* bare (100)-oriented MgO substrate, etch step CF3I(g) → CF3 (on 2 Mg and 1 O) + I (on 2 Mg) (CF3I breaking its C-I bond), 1.41 nm² cell: r2SCAN+rVV10 (remark: not checked against measurements; a lower path may exist) E(TS) − E(adsorbed reactants) 2.12 eV, E(TS) − E(separated reactants) 1.67 eV, backward barrier 3.34 eV, overall activation energy (maximum energy increase from any state to any subsequent state) 2.12 eV
* the reaction Rh(cod)Cp(g) + 69/2 H2O2(g) → Rh(s) + 13 CO2(g) + 43 H2O(g), cod: 1,5-cyclooctadiene: r2SCAN+rVV10//rev-vdW-DF2 (remark: this method missed its lab check, putting depositions too far uphill) electronic energy of reaction -110.64 eV, reaction Gibbs energy at 200 °C with all gaseous species at partial pressures of 1 bar -124.80 eV, reaction Gibbs energy at 300 °C with all gaseous species at partial pressures of 1 bar -127.61 eV, reaction Gibbs energy at 400 °C with all gaseous species at partial pressures of 1 bar -130.33 eV
* clean Si(100)-p(2×2) buckled-dimer surface after addition of 0.8 HF per nm², recoil ejection of F from the surface, kick along the outward normal to the F atom, which has 1 F-Si bond to the surface and is outermost, 1.18 nm² cell at 0 K, one trajectory after a recoil of 6.822 eV: r2SCAN molecular dynamics strongest attractive force pulling the fluorine atom back towards the surface 3.91 eV/Å, outward z-displacement of F at max. force 0.45 Å, polar emission angle as the F comes clear of the surface 16 °, kinetic energy of F parallel to the surface at the moment of escape 0.08 eV, substrate kinetic energy as the fluorine atom escapes from the surface 0.31 eV, largest slab-atom displacement at the moment the ejected F comes clear 0.52 Å
* wurtzite AlN (P63mc), interstitial Pt, in the growth that favours it most, with chemical potentials relative to the elements of -0.25 eV for Pt: r2SCAN with HSE06 band edges (remark: a lower state may be missing; not converged with the cell's size; not checked against measurements) defect formation energy of the -2 charge state for EF at the valence band edge 18.44 eV
* Ga vacancy containing extra H near the interface of amorphous Al2O3 on amorphous InGaZnO4, 2.2 Å into the amorphous InGaZnO4 from interface 1: r2SCAN meta-GGA (remark: one site in one model; a metastable level in HSE06; the glass itself may hold the carrier; the passivant doesn't stay bonded at the defect; includes a wider rearrangement of the stack; an unsure charge correction; its depth differs with its charge; the same calculation in HSE06 missed its lab check) thermodynamic charge-state transition energy (0/-1) measured from the valence band top of amorphous InGaZnO4 1.07 eV, thermodynamic charge-state transition energy (-1/-2) measured from the valence band top of amorphous InGaZnO4 0.61 eV
* clean ruthenium (0001) versus OH-terminated amorphous Al2O3 (7.2 OH/nm²), initial uptake of trimethylaluminium after the inhibitor acetic acid (100 Pa; a layer with a one-molecule gap in each cell wherever it stays), precursor at 10 Pa: transition-state theory on r2SCAN+rVV10 (no better than guessing on published processes) (remark: this method missed its lab check on sticking probabilities; first steps on ideal surfaces, not a film's selectivity; one patch of a glass that a learned potential made; the slab has a lower form; this approach missed its lab check on selectivity; uptake on Al2O3 is rough; uptake on Ru(0001) is rough) log10(R_Ru(0001)/R_Al2O3) for uptake at 250 °C 2.3, log10(R_Ru(0001)/R_Al2O3) for uptake at 350 °C 2.2
* cubic SrTiO3, Ge substituting for Sr (Ge_Sr): r2SCAN meta-GGA Q_Bader(Ge), q = +2 2.39 e, Q_Bader(Ge), q = 0 1.34 e
* zinc-blende SiGe (F-43m), C–vacancy defect pair (C_Si–Va_Si), an ordered alloy, charge -1, spin 1/2, about Cs symmetry, nucleus: Si with 4 Ge at 2.39 to 2.50 Å, 4.29 Å from the atom with the most spin, mean of 2 alike: DD-PBE0 on HSE06 geometries (remark: the ground state is unsure; may be spin-contaminated) N↑ − N↓ in the atom's Voronoi cell -0.002 electrons
* beta-Ga2O3 (C2/m), S substituting for O (S_O), threefold (two octahedral Ga neighbors) O site, neutral, 1e20 defects/cm³, axes b < c < a: r2SCAN + T-matrix and Boltzmann transport (remark: this method missed its lab check) κL along a at 300 K 13.6 W m-1 K-1, lattice contribution to the thermal conductivity along [010] at 300 K 21.1 W m-1 K-1, lattice thermal conductivity perpendicular to the ab plane at 300 K 17.5 W m-1 K-1
* gaseous TaH2F2, name: difluorodihydridotantalum: ωB97M-V without VV10//ωB97X-D3(BJ) (remark: not checked against measurements) static isotropic electronic polarizability α_iso 6.43 Å³
* the gas-phase reaction [InMe2(OH)]2 → 2 InMe2(OH): a collision-limit estimate on PBE0-D3(BJ) (remark: not checked against measurements) log10(k∞,max/s⁻¹) at 200 °C -1.2, log10(k∞,max/s⁻¹) at 300 °C 2.5, log10(k∞,max/s⁻¹) at 400 °C 5.1
* aqueous cleavage of the Si-N bond of Si(SiH3)(NH2)2-NHSiH3 (a cluster model of silicon-rich nitride) by H3PO4, 3 further explicit waters, etchant at 1 mol/L, associative path: ωB97M-V/SMD//B3LYP-D4 (remark: this method missed its lab check) electronic energy of the post-reaction complex with respect to the separated reactants -104.7 kJ/mol